First-principles data

oxygen vacancy with 2 incorporated hydrogen atoms near the interface of amorphous Al2O3 on amorphous SiO2, 0.5 Å into the amorphous SiO2 from interface 1 by TASK (remark: one site in one model; the passivant doesn't stay bonded at the defect; includes a wider rearrangement of the stack; an unsure charge correction; the same calculation in HSE06 missed its lab check) -> ε(+4/+2) − E_VBM, a-Al2O3 0.76 eV